DFT results

With PBEsol, we obtain for N at the (11-21)[1-100] symmetric tilt grain boundary in hcp Ru (1.19 solute atoms per nm²) (remark: the same calculation in r2SCAN missed its lab check) a min. E_seg, E(most stable segregation site) − E(most stable site in bulk Ru) of -0.53 eV.